Calculated properties

According to TASK, interstitial O near the interface of Al2O3 on cation-terminated In0.5Ga0.5As(001) (9.0 Å into the In0.5Ga0.5As from interface 2, the lower cation-terminated (001) face of In0.5Ga0.5As against Al2O3, bonded to 1 As + 1 Ga at charge 0, bonded to 2 Ga + 2 In at charge -2) (remark: one site in one model; one charge is only metastable; its depth differs with its charge; the same calculation in HSE06 missed its lab check) has a 0/-2 trap level above the In0.5Ga0.5As valence band edge of 1.01 eV.